First-principles data

compound & case & functional & remark & impurity segregation energy at its preferred segregation site, relative to its preferred site in bulk molybdenum (negative if bound) [eV] \\
\hline
Sn at the Σ3 (112)[1-10] symmetric tilt grain boundary (coherent twin) in bcc Mo & 1.37 solute atoms per nm² & r2SCAN & this method missed its lab check & -0.26 \\